First-principles data

[PBE+U] monoclinic Zn₄VGaO₇ (C2/c): V/N = 11.8 Å³/atom
[PET-OMat-S (machine-learned potential)] HfSnC2 (P3m1): V/N = 16.2 Å³/atom